We ran PBEsol+DMFT on tetragonal Co4NbTi5 (#123) and found that its maximum PM-phase persistent d-shell moment is 0.502 μB, its largest equal-time local magnetic moment of any d shell is 1.761 μB and its mass enhancement m*/m is 1.588.